Computed values

SrAuAs (space group P63/mmc) / r2SCAN+rVV10 / G-modulus 38 GPa / modulus of elasticity in tension 96 GPa
potassium graphite (KC8) / r2SCAN meta-GGA / G-modulus 79 GPa / modulus of elasticity in tension 191 GPa